First-principles data

Compound	Symmetry	Theory	Enthalpy of formation [eV atom⁻¹]	experimental value
Ca6SiN2Se	#65	DFT-HSE06	-1.02	-
Ni6GaTe2	#107	DFT-r2SCAN	-0.20	-
NaLaSiO4	#62	DFT-r2SCAN	-3.16	-
Li2CaZrS4	#5	DFT-r2SCAN	-1.87	-
ordered Mg0.5Zn0.5	#221	DFT-r2SCAN	-0.07	MgZn (phase not stated): formation enthalpy -4 kcal/mol (298 K)
Sr4SnW2O12	R-3	DFT-r2SCAN	-2.80	-
B2AsP	#160	DFT-r2SCAN	-0.28	-
LiTl2ScCl6	#148	r²SCAN+rVV10	-1.96	-